DFT-PBEsol gives the band of the Si-H stretch of SiH bonded to three Si (2 modes per cell) at the reacting site after the step Cl* + H* → HCl(g) (with one atom from each of two neighbouring top atoms that aren't dimerised (SiH-Cl and SiH-H); each site atom also has an outer H) on Si(001)-(2×1) surface terminated with hydrogen except at the reaction site (slab model with a cell area of 2.4 nm²) (remark: the product may have lower forms) a harmonic wavenumber (intensity-weighted mean) of 2096 cm-1.

HSE06 at r2SCAN's lattice gives a defect pair of interstitial hydrogen and substitutional nitrogen on the oxygen site in α-aluminum oxide (R-3c) (charge 0, C1 symmetry, local vibrational mode: the 2nd highest of 3, a bend or wag of H across its bond to N) a harmonic wavenumber of 1266 cm-1.